{"formula": "bare TiN(100) versus amorphous SiO2 with 4.1 OH per nm²", "case": "initial uptake of MoOCl4 after the inhibitor butanal (100 Pa; a layer with a one-molecule gap in each cell wherever it stays), precursor at 10 Pa", "xc": "transition-state theory on optB88-vdW//r2SCAN+rVV10 (no better than guessing on published processes)", "remark": "r2SCAN+rVV10 missed its lab check on sticking probabilities; first steps on ideal surfaces, not a film's selectivity; one patch of a glass that a learned potential made; the slab has a lower form; this approach missed its lab check on selectivity; uptake on TiN(100) is rough", "log10(rate on TiN(100) / rate on SiO2) at 250 °C": 1.1, "log10(rate on TiN(100) / rate on SiO2) at 400 °C": 1.9}
{"formula": "amorphous Si3N4 with 4.3 NH2 and 4.3 NH per nm²", "case": "surface Si atom (bonded to 4 N; 3.6 Å below the adsorbate-free surface's top heavy atom) beside intact adsorbed Sn(NMe2)4, coverage 0.86 per nm²", "xc": "PBEsol ΔSCF on r2SCAN+rVV10 geometries", "remark": "its lab check passed, but had no case like this; one small patch, and a learned potential made the glass; the surface is metastable, as it has a lower form; partly dissociated, with a bond stretched by over 18%; a bond of the surface opens", "EB(Si 2p3/2) (adsorbate-free surface E_vac = 0, calibrated to one experimental line) [eV]": 105.12, "Si 2p3/2 core-level shift with respect to the substrate line [eV]": 0.01}
{"formula": "pristine Rh(111)", "case": "surface Rh atom (bonded to 9 Rh, and to N and Hf of the adsorbate; 0.2 Å above the adsorbate-free surface's top heavy atom; one of 2 alike) beside the adsorbed product of the step Hf(NMe2)4 → Hf(NMe2)3* + NMe2*, adsorption density 1.01 nm⁻²", "xc": "r2SCAN+rVV10", "remark": "the product may have lower forms", "minimum Rh–Rh bond length [angstrom]": 2.63, "maximum Rh–Rh bond length [angstrom]": 2.85, "d(Rh–N_ads) [angstrom]": 2.23, "d(Rh–Hf_ads) [angstrom]": 2.76}
{"formula": "bare α-Al2O3(0001)", "case": "reacted SiMe3(OH) (split into C2H7OSi (on Al and O) and CH3 (on Al)), coverage 0.73 per nm²", "xc": "r2SCAN on r2SCAN+rVV10 geometries", "remark": "other products may be lower", "adsorbate-induced vacuum level shift relative to the adsorbate-free surface [eV]": -0.26}
{"formula": "Si2H6(ads) → 2 SiH3(ads) on Mo3Si(110) with Si termination", "xc": "rev-vdW-DF2", "remark": "this method missed its lab check; an earlier saddle may be higher", "apparent activation barrier, referenced to the gas-phase reactant [eV]": -1.62}
{"formula": "HfO2(-111) (monoclinic, hydroxylated, 2.3 terminal OH nm⁻² + 2.3 bridging OH nm⁻²)", "case": "O atom (bonded to C, and to Hf of the surface; O-C 1.27 Å, O-surface Hf 2.20 Å) of intact adsorbed CoCp(CO)2, adsorption density 0.76 nm⁻²", "xc": "PBEsol ΔSCF on r2SCAN+rVV10 geometries", "remark": "its lab check passed, but had no case like this; a bond of the surface opens", "EB(O 1s) (adsorbate-free surface E_vac = 0, calibrated to one experimental line) [eV]": 536.54, "O 1s core-level shift with respect to the substrate line [eV]": 1.19}
{"formula": "a-GaZnO (Ga:Zn = 1:5)", "case": "O atom (neighbours Zn at 1.89 Å (which has 4 O), Zn at 1.89 Å (3 O), Zn at 1.91 Å (4 O); 3.76 Å from the defect) at an O vacancy (charge +1; the missing O was bonded to 4 Zn; nearest metals Zn at 1.6 Å, Zn at 2.1 Å, Zn at 2.7 Å, Zn at 2.7 Å and Ga at 3.2 Å)", "xc": "LAK on r2SCAN geometries", "remark": "a learned potential made the glass; this form is never the stable one in HSE06", "atomic s spin population ρs in the PAW sphere [electrons]": 0.003, "spin-up minus spin-down p occupancy of the atom's PAW sphere [electrons]": 0.038}
{"formula": "GB diffusion of Ag in fcc Cu, Σ9 (221)[1-10] symmetric tilt boundary", "xc": "r2SCAN", "remark": "this method missed its lab check", "activation enthalpy of diffusion in the [11-4] direction, including any defect formation enthalpy [eV]": 1.17}
{"formula": "pristine Ru(0001)", "case": "surface Ru atom (bonded to 9 Ru, and to O of the adsorbate; level with the adsorbate-free surface's top heavy atom) beside reacted MeCHO (split into C2H3O (on Ru) and H (on Ru)), adsorption density 0.99 nm⁻²", "xc": "RPBE ΔSCF on r2SCAN+rVV10 geometries", "remark": "other products may be lower", "Ru 3d5/2 core-level binding energy (CLBE, Fermi-level reference, aligned to one measured peak) [eV]": 279.85, "Ru 3d5/2 core-level shift with respect to the substrate line [eV]": -0.15}
{"formula": "the gas-phase dissociation Ir(hfac)(CO)2⁺ → Ir(hfac)(CO) + CO⁺", "case": "hfac: hexafluoroacetylacetonato", "xc": "ωB97M-V//ωB97X-D3(BJ)", "remark": "not checked against measurements", "energy change on dissociation at 0 K [eV]": 8.40}
{"formula": "InGaZnO4 (amorphous)", "case": "O atom (bonded to 3 In and 1 Zn; 2.42 Å from the defect) at an O vacancy (charge +2; the missing O was bonded to 2 In, 1 Ga and 1 Zn; nearest metals In at 2.3 Å, Zn at 2.4 Å, In at 2.5 Å, Ga at 2.8 Å and Zn at 3.3 Å)", "xc": "LAK on r2SCAN geometries", "remark": "such values missed their lab check; a learned potential made the glass", "C_Q (e²qQ/h) of ¹⁷O [MHz]": 2.27}
{"formula": "O-vacancy defect in a-In-Ga-Zn-O of metal composition In:Ga:Zn = 2:1:1 (atomic)", "case": "realization no. 4 of the 171-atom cell, electron chemical potential at the CBM, atomic reference ½O2", "xc": "HSE06 (relaxed in HSE06)", "remark": "a learned potential made the glass; not checked against measurements; corrected for the glass's own relaxation", "lowest defect formation energy over all sites, charge state +2 [eV]": 1.89}